Computed values

DFT-LDA gives chalcopyrite GaCuSe₂ (I4̄2d) a formation energy from the elements of -0.5 eV atom⁻¹. Measurements on it find a formation enthalpy of -316.6 kJ/mol. PET-MAD-S 1.6 (machine-learned potential) predicts that InAg₇ (Fm3̄m) has a formation energy from the elements of 0.0 eV atom⁻¹. LAK predicts that Al₂AgCuNi₄ (Cmmm) (remark: doubtful: it includes the strain energy of another functional's geometry) has a formation energy from the elements of -0.2 eV atom⁻¹. DFT-LDA gives ordered Mg₀.₅Zn₁.₅Pt (P6/mmm) a formation energy from the elements of -0.5 eV atom⁻¹. r2SCAN meta-GGA gives Al₇AgCa₂ (P4mm) a formation energy from the elements of -0.3 eV atom⁻¹. r2SCAN meta-GGA predicts that ordered Cs₀.₅Na₀.₅S (Imm2) has a formation energy from the elements of -1.0 eV atom⁻¹. DFT-LDA gives PdGeTe4 (P2/m) a formation energy from the elements of -0.2 eV atom⁻¹. revTPSS gives Ir₂NbTiCa (I4̄m2) a formation energy from the elements of -0.5 eV atom⁻¹. optB88-vdW gives Al₃IrTi (P3m1) a formation energy from the elements of -0.5 eV atom⁻¹. PET-OMAD-S (machine-learned potential) predicts that Pb₅SSe₃Te (R3m) has a formation energy from the elements of -0.5 eV atom⁻¹. AM05 predicts that AlLaSe₂ (Pmn2₁) has a formation energy from the elements of -1.3 eV atom⁻¹. DFT (PBEsol) gives InSnNi (Imma) a formation energy from the elements of -0.1 eV atom⁻¹. r2SCAN meta-GGA gives SnZr₂C MAX phase a formation energy from the elements of -0.9 eV atom⁻¹. LAK predicts that Ti2GaC (R3m) (remark: doubtful: it includes the strain energy of another functional's geometry) has a formation energy from the elements of -0.8 eV atom⁻¹. optB88-vdW predicts that InAg₂Au₃ (P6̄m2) has a formation energy from the elements of 0.0 eV atom⁻¹. PET-OMat-S (machine-learned potential) gives TaYC₂ (R3̄m) a formation energy from the elements of -0.6 eV atom⁻¹.